First-principles data

With DFT (r2SCAN), we obtain for an O vacancy with 2 Al in place of Hf and Zr beside it near the interface of orthorhombic Hf0.5Zr0.5O2(100) on amorphous SiO2 (0.3 Å into the orthorhombic Hf0.5Zr0.5O2 from interface 1) (remark: one site in one model; one charge is only metastable; the same calculation in HSE06 missed its lab check) a Fermi energy, from the orthorhombic Hf0.5Zr0.5O2 VBM, at which charge states 0 and -1 are equally stable of 4.79 eV.